At the r2SCAN, against HSE06's band edges level, a Fe$_{i}$ center in MgAl$_2$GeN$_4$ in I$\bar{4}$2m shows an E$_C$ − E$_D$ of 1.49 eV, an energy of the defect's acceptor level (E$_{VBM}$ = 0) of 4.53 eV and an ionisation energy of the defect's deepest level with respect to the closer band edge of 1.99 eV.

At the r2SCAN, against HSE06's band edges level, a Ni$_{i}$ center in zinc oxide shows an E$_C$ − E$_D$ of 0.21 eV and an ionisation energy of the defect's deepest level with respect to the closer band edge of 0.44 eV.

According to r2SCAN, against HSE06's band edges, a H$_{i}$ center in LaAl$_3$O$_6$ in C2/c has an E$_C$ − E$_D$ of 1.70 eV, an energy of the defect's acceptor level (E$_{VBM}$ = 0) of 4.00 eV, an ionisation energy of the defect's deepest level with respect to the closer band edge of 1.70 eV and a ΔE$_{form}$(H_i, q = +1, E$_F$ = E$_{VBM}$) for a H$_2$ gas reservoir of -2.54 eV.

According to r2SCAN+rVV10, against HSE06's band edges, a Ge$_{Te}$ center in ordered Cd$_{0.875}$Zn$_{0.125}$Te in F$\bar{4}$3m has an E$_C$ − E$_D$ of 1.54 eV, a defect-related photoluminescence (PL) peak energy of 0.09 eV and a classical capture barrier of 0.01 eV.

According to r2SCAN, against HSE06's band edges, Mn on B's site in BN in F-43m has an E$_C$ − E$_D$ of 3.46 eV, an energy of the defect's acceptor level (E$_{VBM}$ = 0) of 3.47 eV and an ionisation energy of the defect's deepest level with respect to the closer band edge of 2.34 eV.

At the r2SCAN, against HSE06's band edges level, Cr on Cu's site in Cu2ZnSiTeSe3 in Cm shows an E$_C$ − E$_D$ of 0.74 eV and an ionisation energy of the defect's deepest level with respect to the closer band edge of 0.60 eV.

At the a hydrogen-like model (on r2SCAN's band mass) level, a Tl$_{Cd}$ center in Cd$_3$BeO$_4$ in Pmn2$_1$ (remark: a hydrogen-like estimate) shows an E$_C$ − E$_D$ of 0.03 eV and an ionisation energy of the defect's deepest level with respect to the closer band edge of 0.03 eV.

According to r2SCAN, against HSE06's band edges, Sn on S's site in rock-salt MgS in Fm-3m has an E$_C$ − E$_D$ of 1.56 eV, an energy of the defect's acceptor level (E$_{VBM}$ = 0) of 2.75 eV, a defect-related photoluminescence (PL) peak energy of 1.66 eV and a classical capture barrier of 1.16 eV.

At the r2SCAN, against HSE06's band edges level, a Tc$_{Mo}$ center in Ba$_7$Sr$_5$Mo$_4$N$_{16}$ in P2$_1$ shows an E$_C$ − E$_D$ of 0.74 eV and an ionisation energy of the defect's deepest level with respect to the closer band edge of 0.74 eV.

According to r2SCAN, against HSE06's band edges, Ni on B's site in B in Pnnm has an E$_C$ − E$_D$ of 1.04 eV and an ionisation energy of the defect's deepest level with respect to the closer band edge of 1.04 eV.

At the r2SCAN, against HSE06's band edges level, a Zn$_{Al}$ center in Ag$_2$Al$_2$SeS$_3$ in C2 shows an E$_C$ − E$_D$ of 2.63 eV, an energy of the defect's acceptor level (E$_{VBM}$ = 0) of 0.28 eV and an ionisation energy of the defect's deepest level with respect to the closer band edge of 0.28 eV.

According to r2SCAN+rVV10, against HSE06's band edges, a H$_{i}$ center in Er$_2$MgS$_4$ in Fd$\bar{3}$m (remark: 4f levels left out) has an E$_C$ − E$_D$ of 0.84 eV, an energy of the defect's acceptor level (E$_{VBM}$ = 0) of 1.96 eV and an ionisation energy of the defect's deepest level with respect to the closer band edge of 0.84 eV.

At the r2SCAN, against HSE06's band edges level, an Ag$_{i}$ center in Lu$_3$Ga$_5$O$_{12}$ garnet shows an E$_C$ − E$_D$ of 0.72 eV, an energy of the defect's acceptor level (E$_{VBM}$ = 0) of 4.49 eV and an ionisation energy of the defect's deepest level with respect to the closer band edge of 1.32 eV.

According to r2SCAN, against HSE06's band edges, an O$_{i}$ center in cobalt antimony sulfide in P2$_1$3 has an E$_C$ − E$_D$ of 0.73 eV and an ionisation energy of the defect's deepest level with respect to the closer band edge of 0.68 eV.

At the r2SCAN+rVV10, against HSE06's band edges level, interstitial Pd in beta-InSe in P63/mmc shows an E$_C$ − E$_D$ of 1.16 eV and an ionisation energy of the defect's deepest level with respect to the closer band edge of 0.05 eV.

At the r2SCAN, against HSE06's band edges level, a Be$_{i}$ center in ordered Ga$_{0.5}$Al$_{1.5}$O$_3$ in R$\bar{3}$ shows an E$_C$ − E$_D$ of 0.95 eV and an ionisation energy of the defect's deepest level with respect to the closer band edge of 1.13 eV.